Computed values

compound & symmetry & method & result \\
\hline
monoclinic Ag$_{2}$ClCuS$_{3}$Te & Cm, no. 8 & DFT (PBE) & average nearest-neighbor distance around Cu (CN = 4) 2.335 Å; average nearest-neighbor distance around Ag (CN = 4) 2.597 Å \\
orthorhombic As$_{4}$CuNi$_{3}$Sr$_{2}$ & C222, no. 21 & DFT (PBE) & average nearest-neighbor distance around Cu (CN = 4) 2.447 Å \\